| Crystal | Space group | Case | Method | Remark | Result |
|---|---|---|---|---|---|
| CaAgCl₄ | I4/mcm, #140 | - | optB88-vdW | - | cell volume per atom 24.5 Å³ per atom |
| germanium tetrabromide | I-42m, #121 | - | RS-DDH | - | calculated minimum direct band gap 6.105 eV |
| ZrHf₂SiC₄ | R3m, #160 | - | DFT-PBEsol | - | cell volume per atom 11.4 Å³ per atom |
| MoPt₃ | Pm-3m, #221 | - | PBEsol+SOC | - | density of electronic states g(E) within roughly 0.2 eV on either side of the Fermi level 1.187 states/eV per atom; largest local magnetic moment (spin contribution) 1.107 μ_B; maximum absolute local orbital moment 0.031 μ_B |
| V₅Ru₃ | P4/mmm, #123 | (001) in-plane biaxial strain of +0.75% | DFT-r2SCAN | - | lattice constant a 2.986 Å; c-axis length 11.98 Å; density 8.674 g cm⁻³; avg. NN distance r_NN 2.579 Å; minimum first-shell coordination distance d_min of Ru 2.597 Å; maximum distance from Ru to its first-shell neighbors 2.599 Å |
| SrAu4Bi4 | I4/m | - | DFT-PBEsol | - | cell volume per atom 26.5 Å³ per atom |
| ZrPt₃Ge₂Si₂ | Pm, #6 | - | DFT-PBEsol | - | formation enthalpy -0.59 eV atom⁻¹ |
| Ga₆AsP₅ | R3, #146 | - | DFT-r2SCAN | - | conduction-band effective mass 0.18 mₑ |
| RuCu₄Al₂ | I4mm, #107 | - | DFT-PBEsol | - | cell volume per atom 12.8 Å³ per atom |
| C₇H₉N | Fdd2, #43 | - | DFT (LDA) | doubtful: it includes the strain energy of another functional's geometry | formation enthalpy -0.12 eV atom⁻¹ |
| magnesium acetylide | P4₂/mnm, #136 | (110) in-plane biaxial strain of +0.75% | rSCAN | - | calculated minimum direct band gap 3.279 eV |
| Ru2Co3Ag3 | Pmm2 | - | SevenNet-l3i5 (machine-learned potential) | - | cell volume per atom 14.3 Å³ per atom |
| In₃GaAs₂Sb₂ | Fmm2, #42 | (001) in-plane biaxial strain of -0.75% | mBJ | - | calculated minimum direct band gap 0.319 eV |
| MnNi2Al3 | P4/mmm | - | DFT-r2SCAN | not the ground state; doubtful | lowest q = 0 optical phonon frequency ν_opt (minus sign if imaginary) 149.2 cm^-1 |
| PMCA CZTS | - | - | DFT-HSE06 | - | calculated band gap E_g 1.03 eV |
| Sc₅Mn₄Pd | P4/mmm, #123 | - | PBEsol+DMFT | - | calculated band gap E_g 0.00 eV |
| ordered Zr₀.₅Ti₁.₅B | P-1, #2 | - | DFT-HSE06 | doubtful: it includes the strain energy of another functional's geometry | ΔE relative to the Cm configuration -26.90 meV per atom |
| Zr₃TaMn₈ | R3m, #160 | nonmagnetic calculation | DFT-PBEsol | - | cell volume per atom 13.5 Å³ per atom |
| Ta₅Ti₃ | Im-3m, #229 | in the unit cell of Ta₅W₃ | DFT-HSE06 | - | lowest q = 0 optical phonon frequency ν_opt (minus sign if imaginary) -114.6 cm^-1 |
| GaPdMn₂N | P4/mmm, #123 | - | DFT-PBEsol | not the ground state | density of electronic states g(E) within roughly 0.2 eV on either side of the Fermi level 0.597 states/eV per atom; near-E_F spin polarization -35.72 %; largest local magnetic moment (spin contribution) 2.121 μ_B; magnetocrystalline anisotropy K per atom (K > 0 for an easy axis) 0.077 meV per atom; uniaxial magnetocrystalline anisotropy constant K_u (positive for easy axis) 1.029 MJ/m³; orbital contribution to the magnetic moment of the most magnetic element 0.034 μ_B |
| Ba₂Ag₃Se₂S₂ | I4/mmm, #139 | - | vdW-DF3-opt2 | doubtful: it includes the strain energy of another functional's geometry | formation enthalpy -1.01 eV atom⁻¹ |
| BaAg2CuF8 | I-4 | - | DFT-PBEsol | - | density of electronic states g(E) within roughly 0.4 eV on either side of the Fermi level 0.292 states/eV per atom; near-E_F spin polarization 34.80 %; largest local magnetic moment (spin contribution) 0.497 μ_B |
| Sc2In2Al3Sb7 | Cm | - | DFT-r2SCAN | - | density 5.788 g cm⁻³; avg. NN distance r_NN 2.869 Å; lattice constant a 13.10 Å; unit-cell edge length b 5.898 Å; c-axis length 9.413 Å; lattice parameter β (conventional cell) 98.69 deg |
| AgCdInSe3 | Cc | - | SevenNet-l3i5+D3(BJ) (machine-learned potential) | - | formation enthalpy -0.42 eV atom⁻¹ |
| Li₃GaTe₄ | I-42m, #121 | - | DFT-r2SCAN | doubtful: the cell is unstable against strain in DFT | elastic constant C11 26.02 GPa; elastic constant C12 19.59 GPa; elastic constant C13 18.24 GPa; elastic constant C33 49.78 GPa; elastic constant C44 6.56 GPa |
| MgIrRhAl | F-43m | - | DFT-PBEsol | - | formation enthalpy -0.73 eV atom⁻¹ |
| FeIr3 | Pm-3m | +1.6% uniaxial strain along [001], other dimensions held | PET-OMat-S (machine-learned potential) | - | strain energy 3.973 meV per atom; σ_uniaxial (tensile > 0) 5.819 GPa |
| ordered In₀.₂₅Al₀.₇₅Sb | Fmmm, #69 | - | DFT-r2SCAN | - | cell volume per atom 24.8 Å³ per atom |
| Sc₆Ru₃Zn₃BC₂ | C2/m, #12 | - | DFT-PBEsol | - | formation enthalpy -0.42 eV atom⁻¹ |
| CsYS2 | R-3m | - | WC | - | conduction-band effective mass 0.47 mₑ |
| CoRh₃Sb₄S₄ | R3, #146 | - | PET-OMat-S (machine-learned potential) | without LO-TO splitting | highest optical phonon frequency at Γ 338 cm^-1 |
| scandium disilicide | I4/mmm, #139 | - | DFT-r2SCAN | - | density 3.338 g cm⁻³; avg. NN distance r_NN 2.615 Å; lattice constant a 3.297 Å; c-axis length 9.256 Å; minimum distance from Sc to any other atom 2.798 Å |